Compound; System; Functional; Remark; Isotropic ¹⁷⁷Hf hyperfine coupling a [MHz]; Axial ¹⁷⁷Hf hyperfine coupling b (A∥ = a + 2b) [MHz]
monoclinic hafnium dioxide; Pd_Hf defect, charge +1, spin 1/2, about C1 symmetry, nucleus: Hf with 7 O at 2.04 to 2.26 Å, 4.73 Å from the atom with the most spin; PBEsol on HSE06 geometries; "hardly checked against measurements for such a metal; the isotropic part lacks core polarization"; -1.18; 0.52